GGA-PBEsol run on Ir₃Cr (Pm3̄m), biaxially strained by +0.75% in the (110) plane finished: cell volume per atom = 13.6 Å³/atom